{"formula": "amorphous Al2O3 with 7.2 OH per nm²", "case": "MoO2Cl2 adsorbed on a full inhibitor layer of (diethylamino)trimethylsilane (bound by SiMe3(NEt2) + H* → SiC3H9* + C4H11N; 2.7 per nm²), less one molecule per cell,, 1.11 nm² cell", "xc": "transition-state theory on rev-vdW-DF2//r2SCAN+rVV10", "remark": "not checked against measurements; one patch of a glass that a learned potential made; the slab has a lower form; with estimated vibrations", "Arrhenius activation energy of molecular desorption at 400 °C [eV]": 0.95, "250 °C rate constant for desorption as the intact molecule, as log10(k/s⁻¹)": 8.7, "400 °C rate constant for desorption as the intact molecule, as log10(k/s⁻¹)": 10.7, "550 °C rate constant for desorption as the intact molecule, as log10(k/s⁻¹)": 12.0}
{"formula": "clean tungsten (110) surface", "case": "tetrakis(ethylmethylamido)hafnium adsorbed on a full inhibitor layer of butanethiol (bound by BuSH → C4H9* + S* + ½ H2; 2.7 per nm²), less one molecule per cell,, 1.48 nm² cell", "xc": "transition-state theory on r2SCAN+rVV10", "remark": "not checked against measurements; with estimated vibrations", "Arrhenius activation energy of molecular desorption at 250 °C [eV]": 1.15, "log10 of the desorption prefactor of the molecularly adsorbed species in s⁻¹ at 250 °C": 20.4, "150 °C rate constant for desorption as the intact molecule, as log10(k/s⁻¹)": 6.7, "250 °C rate constant for desorption as the intact molecule, as log10(k/s⁻¹)": 9.3, "350 °C rate constant for desorption as the intact molecule, as log10(k/s⁻¹)": 11.1}
{"formula": "dried amorphous SiO2, with strained, exposed Si and 1.4 free OH per nm²", "case": "AsH3 adsorbed, 1.45 nm² cell", "xc": "transition-state theory on r2SCAN+rVV10", "remark": "not checked against measurements; one patch of a glass that a learned potential made; the slab has a lower form", "Arrhenius activation energy of molecular desorption at 250 °C [eV]": 0.28, "log10 of the desorption prefactor of the molecularly adsorbed species in s⁻¹ at 250 °C": 15.1, "150 °C rate constant for desorption as the intact molecule, as log10(k/s⁻¹)": 11.8, "250 °C rate constant for desorption as the intact molecule, as log10(k/s⁻¹)": 12.5, "350 °C rate constant for desorption as the intact molecule, as log10(k/s⁻¹)": 12.9, "450 °C rate constant for desorption as the intact molecule, as log10(k/s⁻¹)": 13.1}
{"formula": "β-Si3N4(0001) with 6.0 OH and 6.0 NH per nm²", "case": "MoCl5 adsorbed on a full inhibitor layer of (dimethylamino)trimethylsilane (bound by SiMe3(NMe2) + H* → SiC3H9* + C2H7N; 2.0 per nm²), less one molecule per cell,, 1.50 nm² cell", "xc": "transition-state theory on r2SCAN+rVV10", "remark": "not checked against measurements; the slab has a lower form; with estimated vibrations", "Arrhenius activation energy of molecular desorption at 400 °C [eV]": 1.37, "log10 of the desorption prefactor of the molecularly adsorbed species in s⁻¹ at 400 °C": 17.6, "250 °C rate constant for desorption as the intact molecule, as log10(k/s⁻¹)": 4.4, "400 °C rate constant for desorption as the intact molecule, as log10(k/s⁻¹)": 7.4, "550 °C rate constant for desorption as the intact molecule, as log10(k/s⁻¹)": 9.2}
{"formula": "clean ruthenium (0001) surface", "case": "triethylaluminium adsorbed on a full inhibitor layer of aniline (bound by aniline → C6H6N* + ½ H2; 1.9 per nm²), 1.57 nm² cell", "xc": "transition-state theory on optB88-vdW//r2SCAN+rVV10", "remark": "not checked against measurements; with estimated vibrations", "Arrhenius activation energy of molecular desorption at 250 °C [eV]": 1.85, "150 °C rate constant for desorption as the intact molecule, as log10(k/s⁻¹)": -2.1, "250 °C rate constant for desorption as the intact molecule, as log10(k/s⁻¹)": 2.1, "350 °C rate constant for desorption as the intact molecule, as log10(k/s⁻¹)": 4.9}
{"formula": "hydroxylated m-ZrO2(-111), bridging OH coverage 4.5 nm⁻²", "case": "tricarbonyl(trimethylenemethane)ruthenium adsorbed on a full inhibitor layer of (dimethylamino)trimethylsilane (bound by SiMe3(NMe2) + H* → SiC3H9* + C2H7N; 3.0 per nm²), less one molecule per cell,, 1.33 nm² cell", "xc": "transition-state theory on optB88-vdW//r2SCAN+rVV10", "remark": "not checked against measurements; with estimated vibrations", "Arrhenius activation energy of molecular desorption at 250 °C [eV]": 0.96, "150 °C rate constant for desorption as the intact molecule, as log10(k/s⁻¹)": 6.0, "250 °C rate constant for desorption as the intact molecule, as log10(k/s⁻¹)": 8.2, "350 °C rate constant for desorption as the intact molecule, as log10(k/s⁻¹)": 9.7}
{"formula": "amorphous HfO2 with 6.7 OH per nm²", "case": "tetrakis(dimethylamido)hafnium adsorbed on a full inhibitor layer of (dimethylamino)trimethylsilane (bound by SiMe3(NMe2) + H* → SiC3H9* + C2H7N; 2.5 per nm²), 1.19 nm² cell", "xc": "transition-state theory on rev-vdW-DF2//r2SCAN+rVV10", "remark": "not checked against measurements; one patch of a glass that a learned potential made; with estimated vibrations", "Arrhenius activation energy of molecular desorption at 250 °C [eV]": 0.64, "150 °C rate constant for desorption as the intact molecule, as log10(k/s⁻¹)": 11.4, "250 °C rate constant for desorption as the intact molecule, as log10(k/s⁻¹)": 12.9}
{"formula": "clean copper (111) surface", "case": "tetrakis(tert-butoxo)hafnium adsorbed on a full inhibitor layer of acetylacetone (enol) (bound by Hacac → C5H7O2* + ½ H2; 2.7 per nm²), less one molecule per cell,, 1.48 nm² cell", "xc": "transition-state theory on r2SCAN+rVV10", "remark": "not checked against measurements; the inhibitors move aside, over an unknown barrier; with estimated vibrations", "Arrhenius activation energy of molecular desorption at 250 °C [eV]": 0.94, "log10 of the desorption prefactor of the molecularly adsorbed species in s⁻¹ at 250 °C": 20.8, "150 °C rate constant for desorption as the intact molecule, as log10(k/s⁻¹)": 9.6, "250 °C rate constant for desorption as the intact molecule, as log10(k/s⁻¹)": 11.8}
{"formula": "clean molybdenum (110) surface", "case": "butanoic acid adsorbed, 1.12 nm² cell", "xc": "transition-state theory on rev-vdW-DF2//r2SCAN+rVV10", "remark": "this method missed its lab check on desorption", "Arrhenius activation energy of molecular desorption at 250 °C [eV]": 1.76, "150 °C rate constant for desorption as the intact molecule, as log10(k/s⁻¹)": -2.6, "250 °C rate constant for desorption as the intact molecule, as log10(k/s⁻¹)": 1.5, "350 °C rate constant for desorption as the intact molecule, as log10(k/s⁻¹)": 4.2, "450 °C rate constant for desorption as the intact molecule, as log10(k/s⁻¹)": 6.1}
{"formula": "amorphous WO3, OH coverage 4.1 nm⁻² (native WOx model)", "case": "tris(acetylacetonato)ruthenium adsorbed, 1.46 nm² cell", "xc": "transition-state theory on optB88-vdW//r2SCAN+rVV10", "remark": "not checked against measurements; one patch of a glass that a learned potential made", "Arrhenius activation energy of molecular desorption at 250 °C [eV]": 1.67, "150 °C rate constant for desorption as the intact molecule, as log10(k/s⁻¹)": 0.0, "250 °C rate constant for desorption as the intact molecule, as log10(k/s⁻¹)": 3.8, "350 °C rate constant for desorption as the intact molecule, as log10(k/s⁻¹)": 6.4, "450 °C rate constant for desorption as the intact molecule, as log10(k/s⁻¹)": 8.2}
{"formula": "amorphous TiO2 with 4.1 OH per nm²", "case": "tricarbonyl(1,3-cyclohexadiene)ruthenium adsorbed, 1.46 nm² cell", "xc": "transition-state theory on optB88-vdW//r2SCAN+rVV10", "remark": "not checked against measurements; one patch of a glass that a learned potential made", "Arrhenius activation energy of molecular desorption at 250 °C [eV]": 1.01, "150 °C rate constant for desorption as the intact molecule, as log10(k/s⁻¹)": 6.0, "250 °C rate constant for desorption as the intact molecule, as log10(k/s⁻¹)": 8.4, "350 °C rate constant for desorption as the intact molecule, as log10(k/s⁻¹)": 9.9, "450 °C rate constant for desorption as the intact molecule, as log10(k/s⁻¹)": 11.0}
{"formula": "bare TiN(100)", "case": "WCl5 adsorbed on a full inhibitor layer of bis(dimethylamino)dimethylsilane (bound by SiMe2(NMe2)2 → SiC4H12N* + C2H6N*; 1.1 per nm²), less one molecule per cell,, 1.78 nm² cell", "xc": "transition-state theory on rev-vdW-DF2//r2SCAN+rVV10", "remark": "not checked against measurements; its electronic state is in doubt; with estimated vibrations", "Arrhenius activation energy of molecular desorption at 400 °C [eV]": 5.34, "250 °C rate constant for desorption as the intact molecule, as log10(k/s⁻¹)": -31.9, "400 °C rate constant for desorption as the intact molecule, as log10(k/s⁻¹)": -20.4, "550 °C rate constant for desorption as the intact molecule, as log10(k/s⁻¹)": -13.1}